Calculated properties

At the r2SCAN+rVV10 level, brookite TiO2 with 1 Ce for Ti in 16 formula units (stress-free, space group P1) (remark: not checked against measurements; the brookite cell's phonons weren't tested) shows a shortest lattice constant of 5.178 Å, a middle lattice constant of 5.478 Å, a longest lattice constant of 9.258 Å, a volume per formula unit of 32.83 Å³ and a largest displacement from an ideal site of 0.42 Å.